Computed values

An O atom (bonded to 3 Hf at 1.98 to 2.31 Å; 4.9 Å from the defect's centre; 4.4 Å into the amorphous HfO2 from the electrode's outer plane) at an O vacancy (4.2 Å into the amorphous HfO2 from the electrode's outer plane) in a stack of TiN(001)/a-HfO2/TiN(001) (+5.2 O/nm²) was studied in r2SCAN ΔSCF (remark: atoms' shifts narrowly missed their lab check; one small model of the interface; the stack has a lower, rebuilt form; includes a wider rearrangement of the stack; the oxide's binding energies are probably too high), where its core-level O 1s binding energy (from the Fermi level, calibrated to one measured line) equals 530.57 eV.
substitutional defect Cu_Ga in an unsupported GaS sheet one monolayer thick was studied in dielectric-dependent range-separated hybrid r2SCAN (remark: such values missed their lab check), where its transition level above valence band (-1/-2) equals 3.45 eV, its transition level below conduction band (-1/-2) equals 0.84 eV and its transition level relative to the vacuum level (-1/-2) equals -3.89 eV.
Within r2SCAN+rVV10, a gain peak (mostly the symmetric Si-H stretch of SiH3 bonded to Ge) in the infrared difference spectrum (after less before, reacting groups only, field normal to the surface, 20 cm-1 line width) of the step Si2H6(g) → SiH3* + SiH3* (at the two atoms of one dimer (bare Si and bare Ge)) on Si (001) (2×1 phase, H-capped elsewhere) (2.4 nm² supercell) (remark: not checked against measurements; this method's intensities are noisy on Si and Ge, and weak ones by twofold or more; the product may have lower forms) is found to have an infrared intensity gained (per cell, as that of one line of the same height) of 38 km/mol.
Within rev-vdW-DF2//r2SCAN+rVV10, the reaction HCl(g) → HCl(surface, split or whole) on hydroxyl-terminated m-HfO2 (-111), 2.3 terminal plus 2.3 bridging OH per nm², at a HCl coverage of 1.5 per nm² (surface unit cell of 1.31 nm²) (remark: not checked against measurements) is found to have a mean reaction energy (from zero up to this coverage) of -1.68 eV and a mean reaction energy (from 0.8 per nm² up to this coverage) of -1.64 eV.
Within PBE0-D3(BJ)//ωB97X-D3(BJ), the gas-phase insertion TaCl5 + SiCl2 → Ta(SiCl3)Cl4 (remark: the same calculation in ωB97M-V missed its lab check on transition metals' reaction enthalpies) is found to have a reaction enthalpy at 298 K of -125.1 kJ/mol.
a single interstitial Rh atom in a-Al2O3 (q = +2, average of the lowest-energy sites of the cells) was studied in DFT-r2SCAN (remark: a learned potential made the glass), where its Bader charge of Rh equals 0.91 e and its net spin moment equals 1 μB.
Within HSE06 on r2SCAN geometries, a Zn atom (neighbours O at 1.98, 1.98, 2.02 and 2.36 Å; nearest metal Zn at 2.81 Å; 1.38 Å from the defect) at an O vacancy (charge +1; the missing O was bonded to 1 Ga and 2 Zn; nearest metals Zn at 1.4 Å, Ga at 1.8 Å, Zn at 3.0 Å, Zn at 3.3 Å and Ga at 3.4 Å) in amorphous Ga-Zn-O with Ga:Zn = 1:2 (remark: a learned potential made the glass; this form is never the stable one in HSE06) is found to have a net s spin on the atom (in its PAW sphere) of 0.017 electrons, a net p spin on the atom (in its PAW sphere) of 0.025 electrons and a net d spin on the atom (in its PAW sphere) of 0.018 electrons.
hydrogen interstitial in low-density a-InGaZnO4 with a density of 5.24 g cm⁻³ was studied in HISS (remark: a learned potential made the glass; not checked against measurements), where its standard deviation over sites of the lowest single-hop barrier (charge +1, the proton moves to another O) equals 0.32 eV.
the gas-phase ion-pair dissociation e⁻ + GeCl2Br2 → GeCl2Br⁺ + Br⁻ + e⁻ was studied in ωB97M-V//ωB97X-D3(BJ) (remark: not checked against measurements), where its thermochemical threshold energy at 0 K equals 8.18 eV.
Within CCSD(T)//ωB97X-D3(BJ), the gas-phase reaction e + CHF2CH2 → CHF2CH + H⁺ + 2e (parent molecule: 2,2-difluoroethyl radical) (remark: not checked against measurements) is found to have a thermochemical threshold energy at 0 K of 18.32 eV.
Within CCSD(T)//ωB97X-D3(BJ), the gas-phase silylation reaction TaBr5 + Si2H6 → Ta(SiH3)Br4 + SiH3Br (remark: not checked against measurements) is found to have a reaction enthalpy at 298 K of 27.5 kJ/mol.
Within r2SCAN+rVV10//PBE0-D3(BJ), the gas-phase reaction Ru(CH2CHCH2)2(cod) → Ru(cyclo[CH2CH2CHCHCH2CHCHCH])(CH2CHCH2) + CH3CHCH2 (cod: 1,5-cyclooctadiene) (remark: not checked against measurements) is found to have a reaction enthalpy at 298 K of 134.2 kJ/mol.